[r²SCAN] rock-salt CdO, (001)-plane biaxial strain: -1%: strain energy = 1.863 meV per atom, average of the two in-plane principal stresses (tension taken as positive) = -2.355 GPa, average DOS within approximately ±0.2 eV of the Fermi level = 0.039 states/eV per atom
[r2SCAN+rVV10] rhombohedral graphite (C) (R-3m), +1.5% uniaxial strain along [11-20]: strain energy = 6.261 meV per atom, uniaxial normal stress (compression negative) = 15.39 GPa
[MS-B86bl] wurtzite CdS (P63mc), +1.5% shear strain between [0001] and [11-20]: strain energy = 0.266 meV per atom, σ_shear = 0.225 GPa
[GAM] velikite (Cu2HgSnS4), under uniaxial strain of -4.5% in the [100] direction, other dimensions fixed: strain energy = 11.09 meV per atom, uniaxial normal stress (compression negative) = -3.361 GPa